First-principles data

With PBEsol, we obtain for SrLaInO$_4$ (I4mm, #107) a V/N of 15 Å3/atom.